Simulation summary

Compound & Space group & System & Method & Lattice thermal conductivity along the c axis at 300 K (BTE, r2SCAN+U) [W/mK] \\
\hline
GaVO$_4$ & Cmcm & temperature: 300 & r²SCAN+U & 10.95 \\
YAgCr2O8 & I-4m2 & temperature: 300 & r²SCAN+U & 2.27 \\